Computed values

1. Fe<sub>2</sub>PtPdNi<sub>2</sub> [P4/mmm, #123], (110) surface plane, 3.7 Å film: r2SCAN+rVV10 (remark: doubtful) spin polarisation in the vicinity of the Fermi level -49.75 %
2. CoPt<sub>3</sub> [P4/mmm, #123], (110) surface plane, 7.7 Å film: MS-PBEl spin polarisation in the vicinity of the Fermi level -5.81 %, largest atomic spin magnetic moment 2.154 μB
3. antiperovskite Co<sub>3</sub>SnC, antimony substitutional on tin, 1 in 7: GGA-PBEsol spin polarisation in the vicinity of the Fermi level -10.76 %, net μ<sub>spin</sub> per cell 10.26 μB, largest atomic spin magnetic moment 0.496 μB
4. MnPd<sub>9</sub>Au<sub>2</sub> [P4/mmm, #123]: LDA (remark: doubtful) spin polarisation in the vicinity of the Fermi level 6.61 %